Simulation summary

A (001) film of MgV5Ru6 (about 13 Å thick ({110} on the underlying cubic axes), with Ni for the outermost Ru) was studied in AM05, where its work function equals 3.94 eV. Within DFT (r2SCAN), the (1 1 0) facet of CuAg9 (P4/m, no. 83) (18.0 Å thick film) is found to have a work function of 4.01 eV. The (1 0 0) facet of GaRuMg (Amm2, no. 38) (10.5 Å thick film) was studied in HISS, where its work function equals 4.29 eV. A sheet of ReWSSe3 (Pmn21, no. 31) (2L) was studied in r2SCAN+rVV10+SOC (remark: doubtful: the cells may differ in a second way, such as a distortion that only some of them made, so their differences needn't come from the stated change), where its work function equals 4.42 eV.